Computed values

Task: estimate the r2SCAN with HSE06 band edges result for a titanium phosphide/cadmium selenide (0001) Schottky contact (remark: this method failed its lab check).
Answer: electron injection barrier -0.25 eV and hole injection barrier 1.66 eV

Task: estimate the HSE06 result for S in place of Si at the interface of NiSi2(001) on Si(001) (1.69×10¹⁴ per cm²) (remark: a lone dopant may differ; an idealized interface; the same calculation in r2SCAN failed its lab check).
Answer: Φ_Bn 0.33 eV and p-type Schottky barrier height 0.82 eV

Task: estimate the r2SCAN with hybrid band edges result for amorphous Y0.8Ti0.2O1.6 on InAlAs2 (remark: a learned potential made the glass; this method failed its lab check).
Answer: conduction band discontinuity ΔE_c (positive if higher in Y0.8Ti0.2O1.6) 1.624 eV and valence band discontinuity ΔE_v (positive if higher in InAlAs2) 2.523 eV

Task: estimate the r2SCAN+rVV10 with HSE06 band edges result for P63/mcm Ti5Si3(10-10) on Ia-3 Y2O3(110) (remark: this method failed a lab check: a barrier's change between two metals on one substrate).
Answer: electron injection barrier 0.87 eV and hole injection barrier 4.80 eV